Computed values

- Co3CuAl2 [P4mm], neutral vacant aluminum site (Va_{Al}) (next to 4 Al, 6 Co and 4 Cu), 24-atom cell, from the pure elements: PET-OMat-S (machine-learned potential) defect formation enthalpy ΔHf 2.27 eV
- Ba8Sr2Ca [P-1], neutral Ba vacancy (next to 7 Ba and 1 Sr), 33-atom cell: vdW-DF3-opt1 N(E) within ~0.4 eV of EF 1.581 states/eV per atom
- CrCdO6I [P312], neutral chromium interstitial (Cr_{i}), 27-atom cell: N12-SX (remark: not the ground state) calculated maximum bandgap in the neighbourhood of the Fermi energy 1.693 eV, calculated ε(lowest unoccupied) − ε(highest occupied) 1.016 eV, total magnetic moment per cell 9 Bohr magnetons, max. atomic spin moment ms 2.673 Bohr magnetons
- PbGeI4 [C2/m]: r²SCAN+rVV10 average interlayer distance d 6.985 Å